DFT results

1. [Hg(NO3)(H2O)5]⁺(aq), octahedral, singlet, ligand bound by 1 O; ligand, in any protonation state: nitrate: ωB97M-V/SMD//B3LYP-D4 with no outer waters Wiberg bond index (WBI) for Hg–O(ligand) 0.08, lowest Hg–O(H2O) WBI 0.12, maximum mercury–water bond order (Wiberg) 0.16